First-principles data

With r2SCAN on r2SCAN+rVV10 geometries, we obtain for a C atom (in C14H17Ru; bonded to H, 2 C and Ru, and to 2 Ru of the surface) of the adsorbed product of the step Ru(EtCp)2 → C14H17Ru* + H* (Ru(EtCp)2 dissociates at a C-H bond of an ethyl's CH3) on bare Ru(0001) (coverage 0.99 per nm²) (remark: the product may have lower forms) a C Bader charge (ground state) of -0.24 e, a net Bader charge of the core-ionized carbon atom, core-hole charge included of -1.20 e and an adsorbate Bader electron gain in the core-hole state (overstates charge transfer) of 0.69.

Calculations on a C atom (in C2H5; bonded to 2 H and C, and to Si of the surface) of reacted AlEt3 (split into C4H10Al (on O) and C2H5 (on Si)) on a-SiO2 (4.1 Si-CH3/nm²) (at a coverage of 0.69/nm²) with r2SCAN on r2SCAN+rVV10 geometries (remark: one small patch, and a learned potential made the glass; other products may be lower) yield a C Bader charge (ground state) of -0.68 e, a net Bader charge of the core-ionized carbon atom, core-hole charge included of -1.40 e and an adsorbate Bader electron gain in the core-hole state (overstates charge transfer) of 0.21.

With r2SCAN on r2SCAN+rVV10 geometries, we obtain for a C atom (in C8H13HfO; bonded to H, 2 C and Hf; one of 4 alike) of the adsorbed product of the step O-H* + Hf(MeCp)2Me(OMe) → O-Hf(MeCp)Me(OMe)* + MeCpH on hydroxylated monoclinic HfO2(-111) surface (2.3 terminal OH/nm², 2.3 bridging OH/nm²) (at a coverage of 0.76/nm²) (remark: the product may have lower forms) a C Bader charge (ground state) of -0.18 e, a net Bader charge of the core-ionized carbon atom, core-hole charge included of -1.28 e, an adsorbate Bader electron gain in the core-hole state (overstates charge transfer) of 0.18 and a spread of initial-state C 1s binding-energy shifts over like sites (maximum minus minimum) of 0.16 eV.

Calculations on a C atom (in CHO; bonded to H and O, and to O of the surface) of reacted HCHO (split into CHO (on Ir and O) and H (on Ir)) on p(2×2)-O/Ir(111) (0.25 ML, fcc hollow) (at a coverage of 0.98/nm²) with r2SCAN on r2SCAN+rVV10 geometries (remark: other products may be lower) yield a C Bader charge (ground state) of 1.62 e, a net Bader charge of the core-ionized carbon atom, core-hole charge included of 0.40 e and an adsorbate Bader electron gain in the core-hole state (overstates charge transfer) of 1.32.

Calculations on a C atom (bonded to O and Ru) of intact adsorbed tricarbonyl(1,3-cyclohexadiene)ruthenium on 0.5 ML O(3-fold hollow)/Mo(110)-(2×1) (at a coverage of 0.89/nm²) with r2SCAN on r2SCAN+rVV10 geometries (remark: at best metastable, as a reacted form is lower) yield a C Bader charge (ground state) of 1.05 e, a net Bader charge of the core-ionized carbon atom, core-hole charge included of 0.39 e and an adsorbate Bader electron gain in the core-hole state (overstates charge transfer) of 0.95.

Calculations on a C atom (in C12H27HfO3; bonded to O and 3 C; one of 3 alike) of the adsorbed product of the step O-H* + Hf(OtBu)4 → O-Hf(OtBu)3* + tBuOH on hydroxylated α-Al2O3(0001) surface with 15.3 bridging OH groups per nm² (at a coverage of 0.73/nm²) with r2SCAN on r2SCAN+rVV10 geometries (remark: the product may have lower forms) yield a C Bader charge (ground state) of 0.61 e, a net Bader charge of the core-ionized carbon atom, core-hole charge included of -0.51 e, an adsorbate Bader electron gain in the core-hole state (overstates charge transfer) of 0.11 and a spread of initial-state C 1s binding-energy shifts over like sites (maximum minus minimum) of 0.28 eV.

Calculations on a C self-interstitial next to a N interstitial defect (C_i–N_i) in 4H-silicon carbide (4H polytype, charge +1, on the Si site with 4 C at 1.89 to 1.90 Å and the C site with 4 Si at 1.88 to 1.90 Å, atom: C with 2 C at 1.34 to 1.42 Å and 1 Si at 1.71 Å, part of the defect) with r2SCAN meta-GGA yield a net Bader charge on C in the ground state of -0.80 e.

Calculations on a C atom (in C4H12NSi; bonded to 3 H and C; one of 2 alike) of the adsorbed product of the step Si-H* + SiH2(NEt2)2 → Si-SiH2(NEt2)* + HNEt2 on Si(100)-(2×1):H with H–Si–Si–H dimers (at a coverage of 0.85/nm²) with r2SCAN on r2SCAN+rVV10 geometries (remark: the product may have lower forms) yield a C Bader charge (ground state) of -0.01 e, a net Bader charge of the core-ionized carbon atom, core-hole charge included of -1.13 e and an adsorbate Bader electron gain in the core-hole state (overstates charge transfer) of 0.27.

Calculations on a C atom (in C3H9Si; bonded to 3 H and Si; one of 3 alike) of reacted SiHMe3 (split into C3H9Si (on N) and H (on Si)) on amorphous Si3N4 with 4.3 NH2 and 4.3 NH per nm² (coverage 0.86 per nm²) with r2SCAN on r2SCAN+rVV10 geometries (remark: one small patch, and a learned potential made the glass; the surface is metastable, as it has a lower form; other products may be lower) yield a C Bader charge (ground state) of -0.70 e, a net Bader charge of the core-ionized carbon atom, core-hole charge included of -1.41 e, an adsorbate Bader electron gain in the core-hole state (overstates charge transfer) of 0.09 and a spread of initial-state C 1s binding-energy shifts over like sites (maximum minus minimum) of 0.19 eV.